{"formula": "ScZr2AuN", "sg": "P4/mmm", "xc": "DFT-r2SCAN", "average interband ε₂ between 800 and 2500 nm": 19}